Ni3CuZn4 (I4/mmm); r2SCAN meta-GGA; computed band gap: 0.00 eV
Ra2LaTaO6 (C2/m, no. 12); HSE06 hybrid DFT; computed band gap: 4.99 eV
Rb2SbCl3F2 (P-1, no. 2); HSE06 hybrid DFT; computed band gap: 3.74 eV
RbFeCr2O8 (Pnma, no. 62); HSE06 hybrid DFT; computed band gap: 3.32 eV
BaAcTcN4 (P21/m, no. 11); r2SCAN meta-GGA; computed band gap: 2.13 eV
C12H18Cl4N2OZn (P-1, no. 2); HSE06 hybrid DFT; computed band gap: 5.41 eV
YZrIrO6 (P-31c); HSE06 hybrid DFT; computed band gap: 1.58 eV
AgSeF5 (Cc); HSE06 hybrid DFT; computed band gap: 5.51 eV
FrCl3 (Pnma); r²SCAN+rVV10; computed band gap: 2.78 eV
Sr2YNpO6 (P21/c, no. 14); r2SCAN meta-GGA; computed band gap: 1.10 eV
PbInBr2Cl (Cmcm, no. 63); HSE06 hybrid DFT; computed band gap: 2.80 eV
LiMnScF6 (P-31c, no. 163); HSE06 hybrid DFT; computed band gap: 6.45 eV
NaMnAs (P4/nmm, no. 129); HSE06 hybrid DFT; computed band gap: 1.64 eV
Ba6SbSe4 (Cmcm, no. 63); HSE06 hybrid DFT; computed band gap: 0.09 eV
double perovskite Ca2CrSbO6; GW (G₀W₀@r²SCAN); computed band gap: 3.25 eV
K6Na14MgTl18 (Pm-3); HSE06 hybrid DFT; computed band gap: 0.23 eV
Pb2CuO2Cl2 (I4/mmm, no. 139); HSE06 hybrid DFT; computed band gap: 2.71 eV
C24H10N2Na2O18Zn4 (C2/m); HSE06 hybrid DFT; computed band gap: 4.38 eV
chalcopyrite CdSnSb2; GW (G₀W₀@HSE06); computed band gap: 0.16 eV
(NH4)2MnCl4·2H2O (I-42m, no. 121); HSE06 hybrid DFT; computed band gap: 5.21 eV
GdOs2CP (Cmcm, no. 63); HSE06 hybrid DFT; computed band gap: 0.00 eV
ZnMn11O16 (C222, no. 21); HSE06 hybrid DFT; computed band gap: 2.74 eV
Li4SrP2 (R-3m, no. 166); HSE06 hybrid DFT; computed band gap: 1.65 eV
SrRh2InGe (P4/nmm, no. 129); r2SCAN meta-GGA; computed band gap: 0.00 eV